Simulation summary

At the r2SCAN+rVV10 level, a 4-atom W cluster on bare NiAl(110) (lowest heaped or upright form) shows a shortest W-W distance in the cluster of 2.45 Å, a distance to the nearest surface Ni atom of 2.41 Å, a total Bader charge of the cluster of -0.09 e, a ms of the cluster (Hirshfeld, net) of 0.0 μB and an adhesion energy of the cluster to the support, without cluster relaxation energy (positive = attractive) of 9.32 eV. According to r2SCAN+rVV10, a 5-atom W nanocluster on a bare rutile TiO2(110) support (most favorable lying-down configuration) (remark: depends on the slab's thickness; the flat form isn't level) has a shortest W-W distance in the cluster of 2.39 Å, a distance to the nearest surface O atom of 1.98 Å, a total Bader charge of the cluster of 3.07 e, a ms of the cluster (Hirshfeld, net) of 0.0 μB and an adhesion energy of the cluster to the support, without cluster relaxation energy (positive = attractive) of 13.73 eV.